Formula & Symmetry & System & measured & Functional & Remark & Result \\
\hline
cubic indium nitride & - & - & - & DFT-PBE & - & isotropic shear modulus μ (Hill approximation) 51.70 GPa; Young's modulus (Voigt–Reuss–Hill average) 135.8 GPa; elastic stiffness c11 159.3 GPa; elastic stiffness c12 102.6 GPa; elastic stiffness c44 77.24 GPa; Poisson's ratio (Voigt–Reuss–Hill average) 0.314 \\
Ru & Fm-3m & (311) surface, 11.5 Å film & Ru (hcp, P63/mmc): work function = 4.71 eV (298 K) & optB88-vdW & - & vacuum work function 4.77 eV \\
InGaSeTe & - & Ge substituting for Ga in a sheet, 1 in 9 & - & DFT-r2SCAN & doubtful & net μ$_{spin}$ per cell 0.500 μB; largest on-site spin moment 0.080 μB \\
rhombohedral HgAc$_4$LiGe$_2$ & R-3m & Al$_{\mathrm{Hg}}$, 1 of 4 replaced & - & PET-OMat-S (machine-learned potential) & - & substitution energy E$_{sub}$ 0.38 eV \\